tetragonal barium triselenide (100) covered by trigonal tin disulfide (0001) / r2SCAN+rVV10 with HSE06 band edges / ΔEv (SnS2 relative to BaSe3): -1.19 eV / ΔEc (SnS2 relative to BaSe3): -0.767 eV
orthorhombic dicalcium germanide (100) covered by orthorhombic dicalcium silicide (100), coincidence cell 2 / r2SCAN+rVV10 with HSE06 band edges / ΔEv (Ca2Si relative to Ca2Ge): -0.124 eV / ΔEc (Ca2Si relative to Ca2Ge): -0.142 eV
hexagonal BaAgP(10-12) covered by orthorhombic calcium hydride (001) / r2SCAN+rVV10 with HSE06 band edges / ΔEv (CaH2 relative to BaAgP): -2.52 eV / ΔEc (CaH2 relative to BaAgP): 0.873 eV
cubic lead telluride (100) covered by cubic Ca3SnO(100), coincidence cell 2 / r2SCAN+rVV10 with HSE06 band edges / ΔEv (Ca3SnO relative to PbTe): 1.99 eV / ΔEc (Ca3SnO relative to PbTe): 1.85 eV
cubic gallium arsenide (110) covered by Ruddlesden-Popper Ca3Ti2O7(100), coincidence cell 2 / r2SCAN+rVV10 with HSE06 band edges / ΔEv (Ca3Ti2O7 relative to GaAs): -2.78 eV / ΔEc (Ca3Ti2O7 relative to GaAs): -0.0574 eV
cubic gadolinium gallium garnet (110) covered by cubic cadmium selenide (110) / r2SCAN+rVV10 with HSE06 band edges (remark: 4f levels left out) / ΔEv (CdSe relative to Gd3Ga5O12): 2.13 eV / ΔEc (CdSe relative to Gd3Ga5O12): -1.68 eV
mullite-type Bi2Al4O9(010) covered by spinel cobalt(II,III) oxide (110), coincidence cell 2 / r2SCAN+rVV10 with HSE06 band edges / ΔEv (Co3O4 relative to Bi2Al4O9): 1.64 eV / ΔEc (Co3O4 relative to Bi2Al4O9): 0.980 eV
tetragonal AlGaAs2(001) [zincblende (100)] covered by perovskite calcium stannate (010), coincidence cell 3 / r2SCAN+rVV10 with HSE06 band edges / ΔEv (CaSnO3 relative to AlGaAs2): -2.53 eV / ΔEc (CaSnO3 relative to AlGaAs2): -0.0736 eV
Pm-3m BaZrO3(100) on Fdd2 Sr3As4(110) / r2SCAN+rVV10 with HSE06 band edges / ΔEv (BaZrO3 relative to Sr3As4): -3.00 eV / ΔEc (BaZrO3 relative to Sr3As4): 0.549 eV
cubic gallium phosphide (110) covered by cubic gallium arsenide (110) / r2SCAN+rVV10 with HSE06 band edges / ΔEv (GaAs relative to GaP): 0.605 eV / ΔEc (GaAs relative to GaP): -0.302 eV
monoclinic Ag2SiS3(001) covered by tin selenide (010) (Cmcm) / r2SCAN+rVV10 with HSE06 band edges / ΔEv (SnSe relative to Ag2SiS3): 1.30 eV / ΔEc (SnSe relative to Ag2SiS3): -0.722 eV
orthorhombic strontium metavanadate (100) covered by trigonal tin disulfide (0001) / r2SCAN+rVV10 with HSE06 band edges / ΔEv (SnS2 relative to SrV2O6): 2.86 eV / ΔEc (SnS2 relative to SrV2O6): 0.933 eV
cubic germanium(110) covered by orthorhombic sodium pentasulfide (110) / r2SCAN+rVV10 with HSE06 band edges / ΔEv (Na2S5 relative to Ge): -1.33 eV / ΔEc (Na2S5 relative to Ge): 0.783 eV
I41/amd TaBO4(110) on Ibam SiSe2(110) / r2SCAN+rVV10 with HSE06 band edges / ΔEv (TaBO4 relative to SiSe2): -2.93 eV / ΔEc (TaBO4 relative to SiSe2): -0.293 eV
Pm-3m BaZrO3(110) on F-43m InP(110) / r2SCAN+rVV10 with HSE06 band edges / ΔEv (BaZrO3 relative to InP): -2.57 eV / ΔEc (BaZrO3 relative to InP): 0.730 eV
cubic silicon(100) covered by rhombohedral molybdenum disulfide (0001) / r2SCAN+rVV10 with HSE06 band edges / ΔEv (MoS2 relative to Si): -0.221 eV / ΔEc (MoS2 relative to Si): 0.0744 eV